| Compound | Space group | System | Theory | Result | expt. |
|---|---|---|---|---|---|
| tetragonal Ba₄AsTe₂I | I4/mmm | - | GGA-PBEsol | average volume per atom 41.1 Å3/atom | - |
| monoclinic PbCdSn₄S₆ | P2/m | pressurized to 4 GPa | r²SCAN | average volume per atom 22.9 Å3/atom | - |
| trigonal GeGaSbSe | P3m1 | - | rev-vdW-DF2 | formation energy -0.21 eV/atom | - |
| Cu3Pt9Al4 | Amm2 | - | GGA-PBEsol | DOS near E_F (about ±0.4 eV) 0.357 states/eV per atom | - |
| orthorhombic La₄Pt₃Au | Pmm2 | - | PET-OMat-S (machine-learned potential) | min. optical phonon freq. at Γ (imag. as negative) 32.57 1/cm | - |
| orthorhombic Cr₂O₃ | Immm | ↑↑ spin arrangement | HLE17 | largest single-site spin moment (m_max) 3.008 μ_B | Cr2O3 (corundum, R-3c): ordered moment = 2.76 μB (for Cr, extrapolated to 0 K) |
| MgCdY6Sn4 | P4/mmm | - | MACE-MPA-0 (machine-learned potential) | average volume per atom 27.2 Å3/atom | - |
| Cu4Ge2Se3S3 | Pm | - | r²SCAN | DOS near E_F (about ±0.4 eV) 0.601 states/eV per atom; total energy with respect to the Pmm2 configuration with 56% unlike-atom pairs 127.2 meV/atom | - |